DFT results

r2SCAN+rVV10 predicts that NH2 adsorbed on TiN(111), with a full layer of O in the places of the next N (coverage 1.08 per nm², intact) (remark: an idealized termination; a bond of the surface opens) has a shortest adsorbate–surface N–Ti distance of 1.87 Å and a largest-magnitude change in N-H bond length on adsorption (signed) of -0.014 Å.